DFT-r2SCAN run on rhombohedral FOY, Ir dopant on an Y site (Ir_Y) finished: shortest Ir–O bond length, q = +4 = 1.78 Å, Ir displacement from the ideal lattice site, charge state +4 = 0.25 Å, shortest Ir–O bond length, q = +3 = 1.78 Å, Ir displacement from the ideal lattice site, charge state +3 = 0.26 Å, shortest Ir–O bond length, q = +2 = 1.86 Å, Ir displacement from the ideal lattice site, charge state +2 = 0.26 Å
DD-RSH-CAM run on tetragonal O3PbTi, Ir dopant on a Ti site (Ir_Ti) finished: shortest Ir–O bond length, q = -1 = 2.01 Å, Ir displacement from the ideal lattice site, charge state -1 = 0.37 Å, shortest Ir–O bond length, q = -2 = 2.04 Å, Ir displacement from the ideal lattice site, charge state -2 = 0.22 Å, shortest Ir–O bond length, q = -3 = 2.03 Å, Ir displacement from the ideal lattice site, charge state -3 = 0.28 Å
DFT-HSE06 run on α-Ga2O3 (R-3c), Ir on Ga's site finished: shortest Ir–O bond length, q = 0 = 2.03 Å, Ir displacement from the ideal lattice site, charge state 0 = 0.14 Å